Computed values

Calculations on CdTa$_{5}$Se$_{12}$ (#157) (far configuration) with rev-vdW-DF2 yield a DOS within ~0.4 eV of E$_{F}$ of 0.515 states/eV per atom.

Calculations on ordered Al$_{0.25}$Ga$_{0.75}$GeSe (#6) with TASK yield a calculated band gap of 1.5 eV.

Calculations on the (11-20) surface of Sr2AuN (R-3m) (7.6 Å film) with r2SCAN+SOC (remark: doubtful: it includes the strain energy of another functional's geometry) yield a surface formation energy of 0.7 J/m².

With r2SCAN+SOC, we obtain for the CuPt$_{3}$(110) surface (#123) (9.7 Å thick film) a work function of 5.5 eV.

With mBJ, we obtain for ZrCu$_{3}$NaSe$_{2}$S$_{2}$ (#35) an effective mass of electrons of 1.32 m_0.

Calculations on molybdenum-site titanium in wolframite-type magnesium molybdate (#13) (sublattice concentration 1/4) with GGA-PBEsol yield a substitution energy of 1.6 eV.

Calculations on a neutral nitrogen vacancy (site 4 of 4) in ordered Zr$_{0.875}$Ti$_{0.125}$N (#123) (32 atoms per supercell, pure elements as reference) with r2SCAN+SOC (remark: doubtful: it includes the strain energy of another functional's geometry) yield a ΔE$_{f}$ of 3.7 eV.

With r2SCAN+rVV10, we obtain for copper-site zinc in CuYO$_{3}$ (#57) (sublattice concentration 1/8) a calculated gap between the highest occupied and lowest unoccupied levels of 0.521 eV.

Calculations on the (110) surface of ScFeAl2 (P4/mmm) (4.1 Å film) with HSE06 yield a DOS within ~0.2 eV of E$_{F}$ of 0.342 states/eV per atom and a largest on-site spin moment of 2.901 Bohr magnetons.

Calculations on the PdCs$_{2}$H$_{4}$(100) surface (#136) (9.2 Å thick film) with HSE06 yield a surface formation energy of 0.2 J/m².

Calculations on the Mo$_{2}$Ta$_{2}$CN(11-20) surface (#164) (9.3 Å thick film) with r2SCAN+SOC yield a DOS within ~0.2 eV of E$_{F}$ of 0.563 states/eV per atom.

Calculations on selenium-site arsenic (site 2 of 2) in W$_{3}$Se$_{2}$Te$_{4}$ (#156) (sublattice concentration 1/8) with r2SCAN+rVV10 yield a substitution energy of 1.4 eV.

With r2SCAN+rVV10, we obtain for the neutral selenium self-interstitial in scandium(III) selenide (Sc$_{2}$Se$_{3}$) (#15) (30-atom simulation cell) a calculated width of the largest electronic gap close to E$_{F}$ of 0.963 eV and a calculated gap between the highest occupied and lowest unoccupied levels of 0.963 eV. In experiments on undoped Sc2Se3 (Fddd), the band gap is 2.13 eV.

Calculations on In$_{2}$AuNi (#164) with PET-OMat-S (machine-learned potential) yield a ΔE$_{f}$ of -0.2 eV/atom.

With GGA-PBEsol, we obtain for the ordered Sb$_{2}$Se$_{1.5}$Te$_{1.5}$(010) surface (#71) (9.1 Å thick film) a surface formation energy of 0.2 J/m².

Calculations on a neutral gallium vacancy in AlGaZn$_{3}$N$_{4}$ (#9) (36 atoms per supercell, pure elements as reference) with SevenNet-l3i5+D3(BJ) (machine-learned potential) yield a ΔE$_{f}$ of 6.0 eV.

Calculations on the Ni$_{3}$CoFe(110) surface (#107) (3.5 Å thick film) with GGA-PBEsol yield a surface formation energy of 2.7 J/m².

With r2SCAN+D3(BJ), we obtain for chlorine-site sulfur (2-fold site) in iodine monochloride (ICl) (#8) (sublattice concentration 1/16) a total magnetization of the cell of 1 Bohr magnetons and a largest on-site spin moment of 0.424 Bohr magnetons.

Calculations on the Al$_{8}$Cr(001) surface (#139) (3.9 Å thick film) with r2SCAN+rVV10 yield a surface formation energy of 1.4 J/m².

Calculations on a freestanding sheet of ordered W$_{0.5}$Mo$_{0.5}$S$_{0.5}$Se$_{1.5}$ (#11) (thickness 1 layer) with r2SCAN+D3(BJ) yield a calculated lowest direct bandgap of 1.686 eV.

With PET-OMAD-S (machine-learned potential), we obtain for a neutral Al-on-Au antisite (4-fold site) in Au4AlP10 (R3m) (30-atom cell, from the pure elements) a ΔE$_{f}$ of 0.4 eV.

Calculations on LaF3 (P-3c1) with HSE06 yield a calculated width of the largest electronic gap close to E$_{F}$ of 9.793 eV and a calculated gap between the highest occupied and lowest unoccupied levels of 9.793 eV. Experimentally, it has a band gap of 10.0 eV (approximate value).

With HSE06, we obtain for O substituting for Cl (site 1 of 2) in KNa2YCl6 (R3) (1 in 18) a substitution energy of 2.2 eV.

Calculations on ordered Hf$_{0.5}$Zr$_{1.5}$Fe$_{2}$Cu (#1) with PET-OMat-S (machine-learned potential) yield a G$_{H}$ of 41.16 GPa, a Hill-averaged Young's modulus of 112.4 GPa, a highest Γ-point phonon frequency of the simulation cell of 271.4 1/cm, a formation energy referenced to the C2/c phases of Zr$_{2}$Fe$_{2}$Cu and Hf$_{2}$Fe$_{2}$Cu of 1.068 meV atom⁻¹, a ν$_{VRH}$ of 0.365 and a longitudinal sound velocity v$_{l}$ (polycrystalline) of 4.757 km/s.

With r2SCAN+rVV10, we obtain for chalcopyrite copper aluminum disulfide a calculated width of the largest electronic gap close to E$_{F}$ of 2.232 eV and a calculated gap between the highest occupied and lowest unoccupied levels of 2.232 eV. Experimentally, CuAlS2 (I-42d) has a band gap of 3.5 eV (chalcopyrite).

Calculations on LaCmCl6 (P-6) with HSE06 yield a net magnetic moment μ of 0.9 μ_B/atom.

With HSE06, we obtain for germanium-site zinc (site 2 of 3) in IrGe$_{4}$ (#152) (sublattice concentration 1/24) a substitution energy of 0.6 eV.

Calculations on AgBa$_{2}$ (#139) with r²SCAN yield a ΔE$_{f}$ of -0.2 eV/atom.

Calculations on Mo$_{3}$W$_{2}$V$_{3}$ (#71) with r²SCAN yield a ΔE$_{f}$ of -0.1 eV/atom.

Calculations on antimony-site arsenic (5-fold site) in Cu$_{2}$LaSb$_{2}$ (#67) (sublattice concentration 1/12) with HSE06 yield a DOS within ~0.4 eV of E$_{F}$ of 0.224 states/eV per atom.

Calculations on scandium-site bismuth (6-fold site) in Sc$_{7}$CBr$_{12}$ (#146) (with 7.14% bismuth) with r²SCAN yield a length of lattice vector a of 13.87 Å, a c-axis lattice parameter of 9.530 Å, an average distance from the dopant site to its 6 nearest neighbors of 3.086 Å and a ΔV$_{atom}$/V$_{atom}$ of 4.241 %.

Calculations on ZnAgHfMg (#216) with r²SCAN (remark: doubtful) yield a DOS within ~0.4 eV of E$_{F}$ of 0.367 states/eV per atom.